ordered Ta₀.₅Nb₀.₅TiAl₂ [I4/mmm, no. 139] by BEEF-vdW (remark: doubtful: it includes the strain energy of another functional's geometry) => TiNbAl₂–TaTiAl₂ mixing energy (P4/mmm endmembers as reference) 0.938 meV per atom